formula, symmetry, method, volume per atom [A^3/atom]
tetragonal GaIrPdZr, I-4m2, r²SCAN, 16.0
orthorhombic CrV6W5, Immm, r²SCAN, 14.2
tetragonal Al2Ni2Y, P4/nmm, r²SCAN, 16.2
triclinic C20H20Cl4CuN14, P-1, r2SCAN+rVV10, 11.0